DFT results

Zr₄CuGe in I422 by r2SCAN → E_form -0.44 eV/atom
La₃TlN in Pm3̄m by r2SCAN → E_form -0.99 eV/atom
RhTe₃ in C2/m by r²SCAN+D4 → E_form -0.33 eV/atom
Fe3ZnN in R-3m by r2SCAN → E_form -0.06 eV/atom
Fe₇SnN₂ in I4̄2m by r2SCAN → E_form 0.03 eV/atom
Hf₃Zr₃CoTe₂ in P6̄2m by r²SCAN+rVV10 → E_form -0.52 eV/atom
DyBiThO₂ in P4/nmm by r2SCAN → E_form -2.93 eV/atom
TiNbRu₂ in Fm3̄m by r2SCAN → E_form -0.53 eV/atom
CrO₃ in Ama2 by r²SCAN+rVV10 → E_form -1.66 eV/atom; vs expt.: formation enthalpy = -595 kJ/mol (298 K)
ScGa in Cmcm by r2SCAN → E_form -0.68 eV/atom
K₃Cu₂AuAs₂ in C2/m by r²SCAN+rVV10 → E_form -0.45 eV/atom
Ta3B2S2 in P-6m2 by r2SCAN → E_form -0.78 eV/atom
CoPtP in P4/nmm by r2SCAN → E_form -0.42 eV/atom
Rb4ZnO3 in P-1 by r²SCAN+rVV10 → E_form -1.38 eV/atom
joséite-B (Bi₄Te₂S) by vdW-DF-cx → E_form -0.21 eV/atom
ThAsN in P4/nmm by r²SCAN+rVV10 → E_form -1.53 eV/atom
Mo₃SiP₅ in P31m by r2SCAN → E_form -0.42 eV/atom
K₂NiP in P2₁/m by r²SCAN+rVV10 → E_form -0.39 eV/atom
ThHfSn in P4/nmm by r2SCAN → E_form -0.47 eV/atom
AgMoO₂(AsO₄) in Pnma by r2SCAN → E_form -1.46 eV/atom
Ta₂CrB₂ in P4/mbm by r2SCAN → E_form -0.73 eV/atom
MgPd(SO₄)₂ in P2₁/c by r2SCAN → E_form -1.56 eV/atom
TlSnClF₂ in Amm2 by rev-vdW-DF2 → E_form -1.75 eV/atom
Al₃BS₆ in Cm by r2SCAN → E_form -0.96 eV/atom
ZnAl2SnAs4 in I-4 by r2SCAN → E_form -0.44 eV/atom
TiCoRhBe in F4̄3m by r2SCAN → E_form -0.58 eV/atom
Sr₃Pt₂Bi₂I in P6₃/mmc by r²SCAN+rVV10 → E_form -1.10 eV/atom
Ho₆WO₁₂ in R3̄ by r2SCAN → E_form -3.69 eV/atom
ScRu₃C in Pm3̄m by PBEsol → E_form -0.29 eV/atom
TlPb(CO3)F in P-6m2 by r2SCAN → E_form -1.60 eV/atom
Sr2Ga2S in R-3m by r2SCAN → E_form -1.32 eV/atom
YRu₂Si₂ in I4/mmm by PBEsol → E_form -0.93 eV/atom